Calculated properties

compound & system & method & remark & Zn 2p3/2 BE (vs. E_vac of the adsorbate-free surface, one-point calibration to experiment) [eV] \\
\hline
bare a-InGaZnO₄ surface & Zn atom (bonded to 2 Cl, and to 2 O of the surface) of intact adsorbed ZnCl2, adsorbed at a surface density of 0.86 × 10¹⁴ per cm² & r²SCAN ΔSCF on r²SCAN+rVV10 geometries & its lab check passed, but had no case like this; one small patch, and a learned potential made the glass; its calibration, in a metal, may not carry over & 1028.38 \\
hydroxylated wurtzite ZnO(0001) (5.6 bridging OH/nm²) & surface Zn atom (bonded to 4 O; 1.3 Å below the adsorbate-free surface's top heavy atom; one of 2 alike) beside the adsorbed product of the step O-ZnEt* + O3 → O-Zn(OOOEt)* (earlier: ZnEt2 binds at O-H and loses Et as C2H6), adsorbed at a surface density of 0.92 × 10¹⁴ per cm² & r²SCAN ΔSCF on r²SCAN+rVV10 geometries & its lab check passed, but had no case like this; the slab has an unscreened polarization field; the slab's own field lowers the top's lines by roughly 0.2 eV against the substrate's; its calibration, in a metal, may not carry over; the product may have lower forms & 1024.44 \\